Q: What does HSE06 give for a zinc–zinc defect pair (Zn_Ga–Zn_Ga) in GaN (charge -1, spin 1/2, about Cs symmetry, nucleus: Ga with 4 N at 1.93 to 1.96 Å, 4.91 Å from the atom with the most spin, mean of 2 alike) (remark: the isotropic part lacks core polarization)?
A: The isotropic ⁶⁹Ga hyperfine coupling a is -11.9 MHz and the axial ⁶⁹Ga hyperfine coupling b (A∥ = a + 2b) is 2.77 MHz.